1. δ′-strontium metasilicate: Boltzmann equation in r2SCAN proportion of κ_L due to wave-like phonon tunnelling at room temperature (Boltzmann equation, r2SCAN) 18.00 %, r2SCAN Boltzmann-transport lattice thermal conductivity anisotropy (highest/lowest direction) at room temperature 1.28, 300 K lattice thermal conductivity (LTC) in the lowest-κ direction from r2SCAN Boltzmann transport calculations 1.88 W/m·K, mean fractional phonon linewidth at room temperature from r²SCAN Boltzmann transport calculations 2.40 %, lattice thermal conductivity (κ_xx + κ_yy + κ_zz)/3 at room temperature in r2SCAN 2.17 W/m·K
2. Y5InSe4 in I4/m: r2SCAN+rVV10 modulus of rigidity 44 GPa, elastic modulus 111 GPa
3. HfIrSi in Pnma: r2SCAN meta-GGA density 14.07 g/cm³, energy above the convex hull of competing phases -116 meV atom⁻¹, crystal binding energy relative to isolated atoms 7.21 eV atom⁻¹, D(E_F) 0.58 per eV per atom
4. wurtzite cadmium(II) oxide: DD-r2SCANH with spin-orbit coupling E_g^dir − E_g (DD-r2SCANH) 0.00 eV